1. InAlP2 (space group R3m, rhombohedral), (11-20) face, slab thickness = 8.0 Å: DFT (PBE) ionization energy 5.39 eV
2. Na2CdSnSe4 (space group C2/m, monoclinic), (010) face, slab thickness = 6.0 Å: DFT (PBEsol) ionization energy 4.51 eV